Computed values

r2SCAN+U run on Li2MnGeO4 [Pmn21] finished: theoretical density = 3.83 g/cc, decomposition energy (negative if stable) = -29 meV/atom
r²SCAN run on Lu15InV16O64 [I-4m2, No. 119] finished: theoretical density = 6.23 g/cc, decomposition energy (negative if stable) = 4 meV/atom, E_coh per atom = 6.56 eV atom⁻¹